Crystal & Symmetry & Case & Functional & Remark & Result \\
\hline
Al & Fm$\bar{3}$m & substitutional Zn solute on the Al site at a coherent (111) twin boundary & r²SCAN (VASP) & - & Bader charge of Zn at the site nearest the fault plane -0.6 e; closest zinc–aluminum contact at the position nearest the plane of the fault 2.814 angstrom; Zn off-site displacement (site nearest the fault plane) 0.00 angstrom; net atomic charge of Zn from Bader analysis, far from the fault -0.5 e; smallest zinc–aluminum separation well away from the fault 2.813 angstrom; off-site shift Δr(Zn) at a site remote from the fault 0.00 angstrom \\
amorphous InGaZnO$_4$ & - & Zn atom (neighbours O at 1.97, 1.99 and 2.00 Å; H at 1.63 Å; nearest metal Zn at 2.71 Å; 1.63 Å from the defect) at an O vacancy holding two H (charge +1; as two H on metals; the missing O was bonded to 1 Ga and 3 Zn; nearest metals Zn at 1.8 Å, Zn at 1.9 Å, Zn at 2.6 Å, Ga at 3.1 Å and In at 3.4 Å) & LAK on r²SCAN geometries & a learned potential made the glass; the structure isn't a minimum in HSE06; this form is never the stable one in HSE06 & atomic s spin population ρ$_s$ in the PAW sphere 0.008 electrons; atomic p spin population (PAW sphere) 0.013 electrons; spin-up minus spin-down d occupation in the atom's PAW sphere 0.005 electrons \\
α-quartz SiO$_2$(0001) surface at a geminal hydroxyl coverage of 9.7 nm⁻² & - & Cl atom (bonded to Ta; Cl-Ta 2.26 Å) of intact adsorbed TaCl5, coverage 0.70 × 10¹⁴ cm⁻² & r²SCAN ΔSCF on r²SCAN+rVV10 geometries & not checked against measurements & Cl 2p3/2 core-level binding energy shift ΔE$_B$ referenced to Cl in the 2.27 Å Cl–Ta bond of the free TaCl$_5$ molecule -0.96 eV; initial-state part of the Cl 2p3/2 shift (relative to Cl bonded to Ta in gaseous TaCl5, 2.27 Å from its heavy neighbour) -0.23 eV; final-state (screening) part of the Cl 2p3/2 shift (relative to Cl bonded to Ta in gaseous TaCl5, 2.27 Å from its heavy neighbour) -0.73 eV \\
amorphous Ta$_2$O$_5$ with 4.7 OH per 100 Å² of surface & - & reaction AcOH → OAc* + H* (by O-H scission; AcOH = acetic acid), 1.27 nm² periodic slab model & ωB97M-V//r²SCAN+rVV10 & r2SCAN+rVV10 missed its lab check on barriers; one patch of a glass that a learned potential made; the slab has a lower form & energy barrier with respect to the adsorbed state 0.44 eV; transition-state level, with the zero of energy at the separated reactants -1.10 eV \\
1-methoxy-2-methyl-2-propanol adsorbed on hydroxylated α-Al2O3(0001), with 15.3 bridging OH per nm² & - & molecular adsorbate, areal density 0.73 nm⁻² & ωB97M-V//r²SCAN+rVV10 & not checked against measurements & adsorption energy (negative if bound) -1.04 eV \\
(3-aminopropyl)triethoxysilane adsorbed on bare W(110) & - & molecular adsorbate, areal density 0.67 nm⁻² & rev-vdW-DF2 & - & shortest interfacial O-W bond, adsorbate O to substrate W 2.24 angstrom \\
Rh & Fm$\bar{3}$m & vacancy-mediated jump of one Mo solute atom into an adjacent vacant Rh site, d = 2.69 Å, Δ(x, y, z) = (0, 0.5, 0.5) in fractional coordinates & GGA-PBEsol & not checked against measurements & energy barrier E$_b$ 2.21 eV \\
the aqueous cleavage of the Ga-As bond of GaCl2(H2O)-AsH2 (a cluster model of GaAs) by HBr & - & 3 further explicit waters, etchant at 1 mol/L, its parts already together, a path on which the metal first binds the new group & ωB97M-V/SMD//B3LYP-D4 & this method missed its lab check; includes the metal's uptake of water; the metal may hold too few waters & G$_{rel}$ of the reactant complex (RC) at 25 °C, with the infinitely separated reactants set to zero 10.0 kJ mol⁻¹; TS1 Gibbs energy minus the sum of the isolated reactant Gibbs energies (H transfer, T = 25 °C) 47.2 kJ mol⁻¹; Gibbs energy of the first intermediate relative to the separated reactants (with the bond whole and no new group other than water on the metal, 25 °C) 15.5 kJ/mol; Gibbs free energy of TS2 (Ga–Br bond formation) relative to the separated reactants at 25 °C 31.8 kJ mol⁻¹; ΔG(IM2) relative to isolated reactants (bond unbroken, new metal-bound group other than H₂O, T = 25 °C) 8.3 kJ mol⁻¹; ΔG$_{PC}$ relative to isolated reactants (T = 25 °C) -20.5 kJ mol⁻¹ \\
CH$_3$NH$_2$* dissociation to CH$_2$NH$_2$* + H* on the RhAl(110) surface exposing both Al and Rh & - & - & harmonic transition-state theory on RPBE//rev-vdW-DF2 & - & log10 of the forward rate coefficient in s⁻¹ at 200 °C 1.5; log10 of the forward rate coefficient in s⁻¹ at 300 °C 3.3; log10 of the forward rate coefficient in s⁻¹ at 400 °C 4.7; log10 of the reverse rate constant in s⁻¹ at 300 °C, per site at unit coverages 6.3; log10 of the reaction probability per incident gas molecule at 300 °C -9.6 \\
reaction H2* → 2 H* on Ru(0001) precovered with 1.3 dmpd per nm² & - & 1.59 nm² cell, dmpd: 2,4-dimethylpentadienyl & rev-vdW-DF2 & not checked against measurements & reaction energy for separately adsorbed reactants and products -0.59 eV \\
anatase TiO$_2$ supercell of 16 formula units containing 3 substitutional Sc (Ti site) and 1 interstitial Sc & - & most stable configuration found, fully relaxed cell, P1 symmetry, ideal anatase axes with a ≤ b & r²SCAN+rVV10 & not checked against measurements; the cell is polar, so this may be a frozen ferroelectric's response; includes local shifts around the defects & point-charge polarization with formal ionic charges 5.4 μC cm⁻² \\
amorphous indium gallium zinc oxide with an atomic ratio of In:Ga:Zn = 3:1:2 & - & O atom (bonded to 2 In and 2 Zn at 1.97 to 2.21 Å), undefected host, quenched structure no. 5 & HSE06 on r²SCAN geometries & such values missed their lab check; a learned potential made the glass & ¹⁷O QCC (C_Q) -1.80 MHz \\